{"formula": "NbSi7C3Ge5", "sg": "R3m", "xc": "HSE06", "remark": "doubtful: it includes the strain energy of another functional's geometry", "ΔE_f [eV per atom]": 0.36}
{"formula": "Pd₂AgCu₂In", "sg": "P6̄m2", "xc": "SevenNet-l3i5 (machine-learned potential)", "ΔE_f [eV per atom]": -0.14}